elementary step CH$_2$CCH* + O* → CHCCH* + OH* on Mo(110) by rev-vdW-DF2 (remark: not checked against measurements) -> energy of reaction with all species adsorbed separately 0.79 eV
loss of one H atom from adsorbed CHOH to the Ru(0001) surface, leaving HCO* and H* by optB88-vdW//rev-vdW-DF2 (remark: not checked against measurements) -> energy of reaction with all species adsorbed separately -0.59 eV